DFT results

Within rSCAN, a sheet of TaS2 (two layers, turned 180°, S over Ta) is found to have an average DOS within approximately ±0.2 eV of the Fermi level of 0.726 states/eV per atom.